crystal  symmetry  method  remark  energy of mixing ΔE_mix (reference states: TeSe2 and NbSe2, both in space group C2/m) [meV/atom]
NbTeSe4  C2/c, No. 15  r²SCAN+rVV10  doubtful: it includes the strain energy of another functional's geometry  62.74